Simulation summary

We ran r2SCAN on r2SCAN+rVV10 geometries on a Si atom (bonded to N and 3 C) of intact adsorbed SiMe3(NMe2) on amorphous Al$_{2}$O$_{3}$ bearing 7.2 fluorine atoms per square nanometer (adsorption density 0.90 nm⁻²) (remark: one small patch, and a learned potential made the glass; the surface is metastable, as it has a lower form; a bond of the surface opens) and found that its initial-state Bader charge of Si (no core hole) is 2.83 e, its Bader charge of Si with the core hole (hole charge included) is 1.97 e and its extra electrons in the adsorbate's Bader volumes with the core hole relative to the ground state (overestimate of charge transfer) is 0.08.
When one triplet O2 molecule in amorphous SiO2 (at one cell's lowest site, centred 3.03 Å from the nearest atom of the undisturbed glass, closest contact O to O 3.00 Å) is calculated with r2SCAN+rVV10 (remark: not checked against measurements; a learned potential made the glass; the search can miss sites where the gas takes an electron or reacts), the E(host + dissolved gas) − E(host) − E(free gas) is -0.29 eV and the solution-energy zero-point correction ΔE$_{ZPE}$ is 0.02 eV.
When a (211) slab of ruthenium monosilicide (space group #221) is calculated with optB88-vdW//rev-vdW-DF2 (remark: not checked against measurements), the E$_{surf}$ is 1.93 J m⁻².
We ran ωB97M-V/SMD//B3LYP-D4 with no outer waters on the aqueous conversion of [Hf(C3H2O4)(OH)3(H2O)]⁻ (distorted octahedral, singlet, ligand bound by 2 carboxyl O) to [Hf(C3H2O4)(OH)3(H2O)2]⁻ (octahedral, singlet, ligand bound by 1 carboxyl O) (balanced by liquid water; ligand, in any protonation state: malonate) (remark: not checked against measurements) and found that its standard ΔG at 25 °C is 21.3 kJ mol⁻¹.
We ran ωB97M-V//ωB97X-D3(BJ) on the splitting of C$_{2}$H$_{3}$F⁺ in vacuum into neutral CHF and the CH$_{2}$ cation (parent molecule: fluoroethylene) (remark: not checked against measurements) and found that its energy of dissociation at 0 K is 7.12 eV.
When an O atom (neighbours Ga at 1.82 Å (which has 4 O), Zn at 1.97 Å (3 O), In at 2.09 Å (5 O); 2.41 Å from the defect) at an O vacancy (charge 0; the missing O was bonded to 1 In, 1 Ga and 1 Zn; nearest metals Zn at 1.7 Å, Ga at 1.7 Å, In at 2.5 Å, Ga at 2.6 Å and In at 2.9 Å) in amorphous-phase InGaZnO$_{4}$ is calculated with r2SCAN with a full core hole (remark: such values missed their lab check; a learned potential made the glass; includes a lasting rearrangement of the glass), the ΔE$_{onset}$ (O K-edge XAS, relative to the same atom without the defect) is -0.32 eV and the centre-of-gravity shift of the O K-edge absorption spectrum with respect to the same atom in the defect-free cell is 0.23 eV.
We ran PBE0-D3(BJ)//ωB97X-D3(BJ) on the gas-phase ligand exchange RuF5 + Si2H6 → RuHF4 + SiH3SiH2F (remark: not checked against measurements) and found that its heat of reaction ΔH at 298 K is -196.3 kJ mol⁻¹.
We ran PBEsol on rescaled r2SCAN geometries on a free-standing 1.18 nm thick (111) film of Al3Sc (space group Pm-3m) (5 atomic layers, with 3.5 F atoms/nm² adsorbed in an ordered layer on the top face) and found that its DOS at E$_{F}$ per conductor atom is 0.457 states/(eV atom).
We ran scalar-relativistic r2SCAN on the Si–Y pair (neutral atoms, isolated) (lowest-energy state found, with respect to the isolated atoms) (remark: not checked against measurements) and found that its interatomic potential at 0.5 Å is 1101.6 eV, its interatomic potential at 0.6 Å is 618.1 eV, its interatomic potential at 0.7 Å is 376.9 eV, its interatomic potential at 0.8 Å is 246.6 eV, its interatomic potential at 0.9 Å is 167.2 eV and its interatomic potential at 1 Å is 112.7 eV.
We ran TASK on tin on the gallium site near the interface of a-HfO$_{2}$ on a-InGaZnO$_{4}$ (depth in a-InGaZnO$_{4}$ = 2.9 Å, relative to interface 1) (remark: one site in one model; shallow levels aren't counted) and found that its thermodynamically stable charge state for all Fermi levels in the gap of amorphous InGaZnO$_{4}$ is 1 e.
We ran transition-state theory on r2SCAN+rVV10 on the reaction Si-H* + HfCp(NMe2)3 → Si-Hf(C5H5)(NMe2)2* + HNMe2 (HfCp(NMe2)3 = (cyclopentadienyl)tris(dimethylamido)hafnium) on Si(100)-(2×1), with one H on each dimer atom (1.18 nm² cell, gas at 10 Pa) (remark: this method missed its lab check on sticking probabilities) and found that its E$_{a}$(from adsorbed state, 250 °C) in the Arrhenius rate law is 0.58 eV, its log10 of the attempt frequency for reaction from the adsorbed state in s⁻¹ at 250 °C is 12.8, its log k (base 10, k in s⁻¹) for the surface reaction from the adsorbed state at 250 °C is 7.3, its decadic logarithm of the reverse reaction rate constant, k in s⁻¹, at 250 °C is 12.2 and its lg of the reactive collision probability at the surface at 250 °C is -6.3.
We ran a collision-limit estimate on ωB97M-V//PBE0-D3(BJ) on the gas-phase reaction Pb(OtBu)2 → Pb(OtBu) + OtBu (remark: not checked against measurements) and found that its log10 of an upper bound on the high-pressure rate constant in s⁻¹ at 200 °C is -10.4, its log10 of an upper bound on the high-pressure rate constant in s⁻¹ at 300 °C is -5.1 and its log10 of an upper bound on the high-pressure rate constant in s⁻¹ at 400 °C is -1.3.
When an O atom (bonded to 2 In and 1 Ga; to 3 In and 1 Ga without the defect; 3.80 Å from the defect) at interstitial H (charge -1; as a hydroxyl; nearest metals Ga at 2.5 Å, Ga at 2.5 Å, Ga at 2.5 Å, In at 2.5 Å and Ga at 3.1 Å) in amorphous ternary oxide containing indium and gallium in a mole ratio of 1 to 1 is calculated with r2SCAN meta-GGA (remark: such values missed their lab check; a learned potential made the glass; metals trap two of the electrons, and in HSE06 such forms are almost never as stable as charge +1; includes a lasting rearrangement of the glass), the ¹⁷O C_Q is 3.65 MHz and the EFG asymmetry parameter η is 0.77.
We ran PBEsol (partly with r2SCAN force constants) + T-matrix and Boltzmann transport on a P atom occupying a Hf lattice site (PHf) in monoclinic hafnium dioxide (space group #14) (charge state +1, off-center P, free-carrier scattering neglected, defect concentration 1×10²⁰ cm⁻³, directionally averaged) (remark: the same calculation in r2SCAN missed its lab check on dopants that give free carriers; the defect's scattering is probably a little low; the host's anharmonic force constants fit less well than usual) and found that its lattice thermal conductivity at 300 K with defect scattering from force-constant changes only is 8.65 W m⁻¹ K⁻¹.
When one impact of a neutral 50 eV Ar atom on Si0.5Ge0.5(100)-(2×1), with one Cl on each dimer atom (incident along the normal, aimed at a point 0.1 Å from the middle of the widest gap between the top atoms, on a line that passes 1.85 Å from Ge 1.2 Å below the top and 0.23 Å from Ge 2.5 Å below the top, slab at 0 K) is calculated with r2SCAN molecular dynamics (remark: one trajectory, not a mean), the minimum projectile–Cl separation during the impact is 2.63 Å, the minimum projectile–Ge separation during the impact is 1.35 Å, the minimum projectile–Si separation during the impact is 3.17 Å, the peak recoil kinetic energy of any single Si atom in the slab is 1.33 eV, the peak recoil kinetic energy of any single Ge atom in the slab is 34.16 eV and the peak recoil kinetic energy of any single Cl atom in the slab is 0.47 eV.
We ran DFT (PBEsol) on wurtzite GaN alloyed with B at 16.7% of the cation sites ((0001) epitaxial film, biaxial strain of +2%, alloy modelled by one Ga$_{40}$B$_{8}$N$_{48}$ SQS, spatially uniform P reversal passing through hexagonal BN-like layers) (remark: not checked against measurements) and found that its energy barrier to polarisation reversal, ΔE$_{b}$ is 377.9 meV per formula unit and its relative energy of the reversed state (initial state = 0, dopants not redistributed) is 2.3 meV per formula unit.